rhombohedral Y2MoRu3 intermetallic (#166); r²SCAN (remark: metallic, and in good metals electrons carry most of the heat); B/G 3.48; longitudinal sound velocity 5.10 km s⁻¹; shear wave velocity 2.32 km s⁻¹; mean sound velocity v_m 2.62 km s⁻¹; θ_Debye 296 K; κ_ph,min 0.78 W/mK
triclinic C8H18N2S (#2); r2SCAN+rVV10; B/G 1.64; longitudinal sound velocity 3.74 km s⁻¹; shear wave velocity 2.17 km s⁻¹; mean sound velocity v_m 2.41 km s⁻¹; θ_Debye 351 K; κ_ph,min 1.1 W/mK
orthorhombic Ca5Zn2Sn5 intermetallic (#71); r²SCAN (remark: metallic, and in good metals electrons carry most of the heat); B/G 1.61; longitudinal sound velocity 4.17 km s⁻¹; shear wave velocity 2.43 km s⁻¹; mean sound velocity v_m 2.70 km s⁻¹; θ_Debye 269 K; κ_ph,min 0.56 W/mK
tetragonal Ca3YCo8P8 (calcium yttrium cobalt phosphide) (#123); r²SCAN (remark: metallic, and in good metals electrons carry most of the heat); B/G 1.19; longitudinal sound velocity 6.58 km s⁻¹; shear wave velocity 4.14 km s⁻¹; mean sound velocity v_m 4.56 km s⁻¹; θ_Debye 564 K; κ_ph,min 1.4 W/mK
tetragonal Ca2TaPt4Ga3 intermetallic (#115); r²SCAN (remark: metallic, and in good metals electrons carry most of the heat); B/G 3.42; longitudinal sound velocity 4.00 km s⁻¹; shear wave velocity 1.84 km s⁻¹; mean sound velocity v_m 2.07 km s⁻¹; θ_Debye 231 K; κ_ph,min 0.60 W/mK
RhH (Fm-3m); r²SCAN (remark: metallic, and in good metals electrons carry most of the heat); B/G 2.67; longitudinal sound velocity 5.84 km s⁻¹; shear wave velocity 2.92 km s⁻¹; mean sound velocity v_m 3.27 km s⁻¹; θ_Debye 485 K; κ_ph,min 1.6 W/mK
Ca4Mg4Fe3H22 (P-43m); r²SCAN; B/G 1.38; longitudinal sound velocity 7.14 km s⁻¹; shear wave velocity 4.34 km s⁻¹; mean sound velocity v_m 4.79 km s⁻¹; θ_Debye 690 K; κ_ph,min 2.1 W/mK
orthorhombic Ti2Co2Ga intermetallic (#71); r²SCAN (remark: metallic, and in good metals electrons carry most of the heat); B/G 3.05; longitudinal sound velocity 5.97 km s⁻¹; shear wave velocity 2.85 km s⁻¹; mean sound velocity v_m 3.21 km s⁻¹; θ_Debye 401 K; κ_ph,min 1.1 W/mK
monoclinic Mn2Pd6Sb (manganese palladium antimonide) (#12); r²SCAN (remark: metallic, and in good metals electrons carry most of the heat); B/G 3.48; longitudinal sound velocity 4.42 km s⁻¹; shear wave velocity 2.02 km s⁻¹; mean sound velocity v_m 2.27 km s⁻¹; θ_Debye 271 K; κ_ph,min 0.75 W/mK
rhombohedral Ba3FeUSe6 (barium iron uranium selenide) (#167); r2SCAN+rVV10; B/G 1.77; longitudinal sound velocity 3.77 km s⁻¹; shear wave velocity 2.14 km s⁻¹; mean sound velocity v_m 2.38 km s⁻¹; θ_Debye 232 K; κ_ph,min 0.48 W/mK
CaCuAl2 (Cmcm); r²SCAN (remark: metallic, and in good metals electrons carry most of the heat); B/G 1.23; longitudinal sound velocity 5.96 km s⁻¹; shear wave velocity 3.73 km s⁻¹; mean sound velocity v_m 4.11 km s⁻¹; θ_Debye 457 K; κ_ph,min 1.0 W/mK
Cs2ZnP2Se6 (P-1); r2SCAN+rVV10; B/G 2.41; longitudinal sound velocity 2.55 km s⁻¹; shear wave velocity 1.32 km s⁻¹; mean sound velocity v_m 1.47 km s⁻¹; θ_Debye 141 K; κ_ph,min 0.30 W/mK